Calculated properties

formula	space group	system	method	remark	isotropic ²⁹Si hyperfine parameter A_iso [MHz]	A_dip(²⁹Si) (A∥ = A_iso + 2A_dip) [MHz]
Si	-	substitutional Te impurity adjacent to a substitutional Se impurity, charge +1, spin 1/2, about C3v symmetry, nucleus: Si with 3 Si at 2.33 to 2.35 Å and 1 Te at 2.57 Å, 4.83 Å from the atom with the most spin, mean of 3 alike	DD-PBE0 on HSE06 geometries	probably depends on the cell's size; sensitive to the k-mesh; the isotropic part lacks core polarization	-2.19	-1.35
zinc-blende GaAs	F-43m	O on As's site next to Si on As's site, charge -1, spin 1/2, about C1 symmetry, nucleus: Si with 4 Ga at 2.37 to 2.42 Å, part of the defect, 4.53 Å from the atom with the most spin	PBEsol on HSE06 geometries	this charge is never the stable one; rough, as it's sensitive to the k-mesh; the isotropic part lacks core polarization	-5.50	-1.13
4H-SiC	-	vanadium-for-Si substitution adjacent to a S-for-C substitution, 4H polytype, charge +2, spin 1/2, on the quasi-cubic site of C and the quasi-cubic site of Si, about Cs symmetry, nucleus: Si with 4 C at 1.86 to 1.90 Å, 3.23 Å from the atom with the most spin, mean of 2 alike	HSE06	the isotropic part lacks core polarization	-6.27	-0.72
β-Si₃N₄	P6₃/m, #176	Hf-for-Si substitution adjacent to a Hf-for-Si substitution, charge -1, spin 1/2, about C1 symmetry, nucleus: Si with 4 N at 1.66 to 1.74 Å, 3.06 Å from the atom with the most spin	DD-PBE0 on HSE06 geometries	the isotropic part lacks core polarization	-45.1	-2.33